DFT results

rev-vdW-DF2//r2SCAN+rVV10 predicts that the reaction O-H* + SiH3(NiPr2) → O-SiH2(NiPr2)* + H2 (first ligand exchange) on amorphous SiO2 with 4.1 OH per nm² (1.45 nm² cell) (remark: r2SCAN+rVV10 missed its lab check on barriers; one patch of a glass that a learned potential made) has a reaction barrier with respect to the adsorbed initial state of 1.30 eV, a ΔE‡ relative to separated reactants of 0.40 eV and a ΔE‡_rev (adsorbed products → TS) of 1.77 eV.
r2SCAN+rVV10 gives the etch step (*O)(*Si)(*SiH)SiH + H(g) → (*O)(*Si)SiH2 + *SiH• (H• breaking the Si-Si dimer bond; O inserted in one of its back bonds) on (2×1) Si(100) with H on every dimer atom, one each (surface unit cell of 1.18 nm²) (remark: this method missed its lab check on barriers; no saddle was found; semilocal DFT tends to lower or remove radicals' barriers) an activation energy from the initial state of 0.00 eV.
HSE06-D3(BJ)//r2SCAN+rVV10 gives the etch step (*GeF)(*Si)2SiF + HF(g) → (*Si)2SiF2 + *GeHF (HF breaking the Si-Ge dimer bond) on Si₀.₅Ge₀.₅(100)-(2×1):F (one F per dimer atom) (silicon atom with starting bonds of 1.60 Å to fluorine, 2.35 and 2.36 Å to silicon and 2.47 Å to germanium, losing the 2.47 Å bond, 1.22 nm² simulation cell) (remark: r2SCAN+rVV10 missed its lab check on barriers; one random arrangement of the alloy) an activation energy Ea with respect to the adsorbed reactant state of 1.36 eV, an E(TS) − E(separated reactants) of 0.99 eV and a reverse barrier of 2.50 eV.
rev-vdW-DF2//r2SCAN+rVV10 predicts that the reaction N-H* + N-SiH2(NHtBu)* → (N)2SiH2* + tBuNH2 (later ligand exchange; following N-H* + SiH2(NHtBu)2 → N-SiH2(NHtBu)* + tBuNH2; the grafted Si is bonded to one NH of the surface) on β-Si₃N₄(0001), surface coverage 6.0 NH₂ nm⁻² and 6.0 NH nm⁻² (surface cell area 1.50 nm²) (remark: r2SCAN+rVV10 missed its lab check on barriers) has a forward activation energy of 1.99 eV and a ΔE‡_rev (adsorbed products) of 1.63 eV.
HSE06-D3(BJ)//r2SCAN+rVV10 gives the reaction Hf(NO3)4 → Hf(NO3)3* + NO3* on amorphous Al₂O₃ with 7.2 OH/nm² (1.11 nm² surface unit cell) (remark: r2SCAN+rVV10 missed its lab check on barriers; a lower path may exist; includes a surface proton's move; one patch of a glass that a learned potential made; other bonds change too; the slab has a lower form) a reaction barrier from the adsorbed state of 1.79 eV.
HSE06-D3(BJ)//r2SCAN+rVV10 with a ωB97M-V cluster correction predicts that the reaction Ge2H6(g) → Ge2H5* + H* (dissociative adsorption) at two bonded surface atoms (bare Ge and bare Ge) on otherwise H-passivated Ge(110) surface (surface cell area 1.36 nm²) (remark: r2SCAN+rVV10 missed its lab check on barriers) has an energy barrier measured from the adsorbed state of 0.86 eV, an apparent activation energy (TS relative to the separated reactants) of 0.33 eV, a reverse barrier of 2.30 eV and an Ea,overall (largest energy increase from any state to a later one) of 0.86 eV.
r2SCAN+rVV10 predicts that the etch step SF6(g) → 2 F (each on 1 Zr) + SF4 (on 1 Zr), where the SF4 is held only through its F, with no bond from its S to the surface (SF6 breaking its S-F bond) on bare ZrN(100) surface (surface unit cell of 1.36 nm²) (remark: not checked against measurements; no saddle was found) has an activation energy from the initial state of 0.00 eV.